Simulation summary

r²SCAN+rVV10 gives wurtzite AlN with Mg on 25% of the cation sites and Ta on 12.5% of the cation sites (stress-free, one quasi-random Al30Mg12Ta6N48 cell) an effective coordination number of Al of 3.9, a mean bond length of Al of 1.897 Å, an effective coordination number of Ta of 3.9, a mean bond length of Ta of 1.947 Å, an effective coordination number of Mg of 3.9 and a mean bond length of Mg of 2.042 Å.
r²SCAN+rVV10 gives gallium-doped Al$_{0.75}$Sc$_{0.25}$N, rocksalt phase, doping level 16.7% of cation sites (cell and ions relaxed to zero stress, single Al$_{28}$Sc$_{12}$Ga$_{8}$N$_{48}$ SQS cell) an effective coordination number of Al of 5.9, a mean bond length of Al of 2.060 Å, an effective coordination number of Sc of 5.9, a mean bond length of Sc of 2.162 Å, an effective coordination number of Ga of 5.9 and a mean bond length of Ga of 2.106 Å.
r²SCAN+rVV10 gives Zn-Hf co-doped wurtzite AlN with 8.33% Zn and 8.33% Hf on the cation sites ((0001) growth plane, 0% biaxial strain, disorder represented by a single quasi-random Al$_{40}$Zn$_{4}$Hf$_{4}$N$_{48}$ supercell) an effective coordination number of Al of 4.0, a mean bond length of Al of 1.894 Å, an effective coordination number of Zn of 3.9, a mean bond length of Zn of 2.035 Å, an effective coordination number of Hf of 4.0 and a mean bond length of Hf of 2.037 Å.
r²SCAN+rVV10 predicts that layered hexagonal (held flat) AlN with Dy on 33.3% of the cation sites (stress-free, one quasi-random Al32Dy16N48 cell) has an effective coordination number of Al of 4.0, a mean bond length of Al of 1.958 Å, an effective coordination number of Dy of 4.7, a mean bond length of Dy of 2.256 Å, an effective coordination number of N of 3.7 and a mean bond length of N of 2.013 Å.
r²SCAN+rVV10 predicts that rock salt AlN with Ga on 8.33% of the cation sites (stress-free, one quasi-random Al44Ga4N48 cell) has an effective coordination number of Al of 6.0, a mean bond length of Al of 2.022 Å, an effective coordination number of Ga of 6.0, a mean bond length of Ga of 2.061 Å, an effective coordination number of N of 6.0 and a mean bond length of N of 2.025 Å.
r²SCAN+rVV10 gives scandium-doped AlN, rocksalt phase, doping level 66.7% of cation sites (cell and ions relaxed to zero stress, single Sc$_{32}$Al$_{16}$N$_{48}$ SQS cell) an effective coordination number of Al of 5.9, a mean bond length of Al of 2.120 Å, an effective coordination number of Sc of 5.9, a mean bond length of Sc of 2.203 Å, an effective coordination number of N of 5.9 and a mean bond length of N of 2.172 Å.
r²SCAN+rVV10 gives Al$_{0.67}$Sc$_{0.33}$N in the wurtzite structure with 4.17% C and 4.17% O anion substitution (cell and ions relaxed to zero stress, single Al$_{32}$Sc$_{16}$C$_{2}$N$_{44}$O$_{2}$ SQS cell) an effective coordination number of Al of 4.0, a mean bond length of Al of 1.909 Å, an effective coordination number of Sc of 4.1, a mean bond length of Sc of 2.084 Å, an effective coordination number of N of 3.8 and a mean bond length of N of 1.946 Å.
r²SCAN+rVV10 gives ZB AlN:Ca,O (8.33% of cations replaced by Ca, 8.33% of anions by O) (cell and ions relaxed to zero stress, single Al$_{44}$Ca$_{4}$N$_{44}$O$_{4}$ SQS cell) an effective coordination number of Al of 4.0, a mean bond length of Al of 1.892 Å, an effective coordination number of Ca of 4.0, a mean bond length of Ca of 2.220 Å, an effective coordination number of N of 3.8 and a mean bond length of N of 1.897 Å.